DFT results

## strontium diselenite (P-1, #2)
r2SCAN results
vibrational free energy (50 K): 62 meV/atom
vibrational free energy (100 K): 59 meV/atom
vibrational free energy (200 K): 46 meV/atom
vibrational free energy (298 K): 25 meV/atom
vibrational free energy (600 K): -77 meV/atom
vibrational free energy (1000 K): -267 meV/atom

## lutetium gold antimonide (Lu3Au3Sb4) (I-43d, #220)
r2SCAN results
vibrational free energy (50 K): 17 meV/atom
vibrational free energy (100 K): 10 meV/atom
vibrational free energy (200 K): -20 meV/atom
vibrational free energy (298 K): -62 meV/atom
vibrational free energy (600 K): -235 meV/atom
vibrational free energy (1000 K): -524 meV/atom